Task: estimate the PBE result for orthorhombic zinc germanium nitride(100) in Pna2$_1$, no. 33 (slab thickness = 13.5 Å).
Answer: IP 5.4 eV

Q: What does PBE give for silver bifluoride(11$\bar{2}$0) in R$\bar{3}$m, no. 166 (slab thickness = 7.4 Å)?
A: The electron affinity (EA) is 4.1 eV.

Task: estimate the PBEsol result for a neutral Nb-on-Ta antisite in TaNb3C4 in Pm-3m (32-atom cell, from the pure elements).
Answer: defect formation energy 0.1 eV

Q: What does PBE give for β-iron monoboride(001) (slab thickness = 6.0 Å)?
A: The nearest-neighbor distance averaged over all atoms is 1.895 Å, the z$_{max}$ − z$_{min}$ of the slab's atomic positions is 4.930 Å and the minimum distance between any two atoms is 1.666 Å.

Task: estimate the PBE result for Zr$_2$Ni(101) in I4/mcm, no. 140 (slab thickness = 4.0 Å).
Answer: electronic density of states near the Fermi level (within about 0.2 eV) 1.197 states/eV per atom

Q: What does WC give for ordered RuP$_{0.5}$As$_{0.5}$(010) in Pmn2$_1$, no. 31 (slab thickness = 11.2 Å) (remark: doubtful: it includes the strain energy of another functional's geometry)?
A: The E$_{surf}$ is 2.1 J m⁻².

Task: estimate the PBEsol result for aluminum sulfide in R$\bar{3}$c, no. 167.
Answer: cell volume per atom 17 Å³/atom

Task: estimate the PBE+D3(BJ) result for AlBN2 in Cm.
Answer: a-axis lattice constant 9.362 Å, lattice constant b 2.809 Å and unit-cell edge length c 8.103 Å